With HSE, we obtain for O vacancy near the amorphous HfO2/amorphous In3GaZn2O8 interface (4.4 Å deep in the a-HfO2 layer measured from interface 1, bonded to 3 Hf) (remark: one site in one model; one charge is only metastable; the glass itself may hold the carrier; this method missed its lab check) a vertical level above valence band of amorphous In3GaZn2O8 (charge 0 to +1) of 2.15 eV, a relaxation energy after the vertical transition (charge 0 to +1) of 0.94 eV and a mass-weighted displacement ΔQ between the charge states (+1/0) of 5.4 amu^½ Å.
Calculations on O vacancy near the amorphous Al2O3/amorphous In3GaZn2O8 interface (a-In3GaZn2O8 side, 2.6 Å from interface 1, local coordination 3 In + 1 Zn) with HSE (remark: one site in one model; a metastable level; the glass itself may hold the carrier; not converged with the cell's size; this method missed its lab check; includes rebonding) yield a vertical level above valence band of amorphous In3GaZn2O8 (charge 0 to +1) of 0.46 eV, a relaxation energy after the vertical transition (charge 0 to +1) of 1.56 eV and a mass-weighted displacement ΔQ between the charge states (+1/0) of 18.4 amu^½ Å.